TaVGe (tantalum vanadium germanide) [Imma], -2.4% axial strain along [100] at fixed cross-section / DFT (r2SCAN) (remark: doubtful) / E<sub>strain</sub>: 9.109 meV per atom
C<sub>10</sub>HgMn<sub>2</sub>O<sub>10</sub> [P-1] / DFT (r2SCAN) / electron effective mass m*: 3.86 m0
Cr-Rh compound CrRh<sub>4</sub> [I4/m] / DFT (PBEsol) / electronic density of states near the Fermi level (within about 0.2 eV): 1.113 states/eV per atom / DOS spin polarization near E<sub>F</sub>: 11.30 % / maximum site-projected spin moment: 1.563 μB
Ta-Mn-Ni compound Ta<sub>2</sub>MnNi [P4/mmm] / SOGGA / atomic volume: 13.9 Å³/atom
A7 P, under uniaxial strain of +1% in the [1-100] direction / r2SCAN+D3(BJ) / unit cell dimension a: 3.462 Å / cell parameter along the c axis: 9.032 Å / D<sub>calc</sub>: 3.316 g/cm3 / ⟨d<sub>NN</sub>⟩: 2.281 Å / shortest P–neighbor distance in the first coordination shell: 2.281 Å / first-shell P bond distance (max.): 2.309 Å; vs experimental value: unstrained P (yellow (white) phosphorus, I-43m): density = 1.82 g/cm³ (293 K)
Al<sub>7</sub>P<sub>6</sub>Sb [R3m] / DFT (PBEsol) / formation energy per atom: -0.47 eV/atom
Mg<sub>2</sub>Hg<sub>3</sub>S<sub>5</sub> (magnesium mercury sulfide) [I-4m2] / WC / theoretical minimum direct energy gap: 0.594 eV
CaZrSiGeO7 [P1], -2.4% biaxial strain in the (001) plane / rigid-ion Morse (force field) / E<sub>strain</sub>: 12.18 meV per atom / mean biaxial stress (tension positive): -6.377 GPa
NiV<sub>2</sub>Si<sub>2</sub> (nickel vanadium silicide) [P4/mbm] / DFT (r2SCAN) / formation energy per atom: -0.45 eV/atom
Ag<sub>3</sub>BiO<sub>4</sub> (silver bismuth oxide) [I-42m] / DFT (PBEsol) / theoretical electronic band gap: 0.00 eV
C<sub>2</sub>Hf<sub>7</sub>N<sub>2</sub>Ti [Pmm2] / DFT (r2SCAN) / atomic volume: 15.4 Å³/atom
ZrTi<sub>2</sub>SnTe<sub>8</sub> (zirconium titanium tin telluride) [P2] / r2SCAN+D3(BJ) / atomic volume: 29.8 Å³/atom
Ni4Zn5 [I4/mmm] / PET-OMat-S (machine-learned potential) / atomic volume: 12.4 Å³/atom
La2Ru3CoPb4 [P-4m2] / DFT (r2SCAN) / compression modulus: 91 GPa
Ca<sub>3</sub>Ti<sub>2</sub>O<sub>7</sub> (calcium titanium oxide) [Imm2] / r2SCAN-L / electron effective mass m*: 1.22 m0
CrCo<sub>2</sub>Ge (chromium cobalt germanide) [P4/mmm] / DFT (r2SCAN) / net magnetization: 1.00 Bohr magnetons per atom